Crystal; Functional; Ev(SrWO₄) - Ev(Lu₂WO₆) [eV]; Ec(SrWO₄) - Ec(Lu₂WO₆) [eV]
tetragonal SrWO₄(001) grown on monoclinic Lu₂WO₆(100); r2SCAN+rVV10 with HSE06 band edges; -0.505; 0.702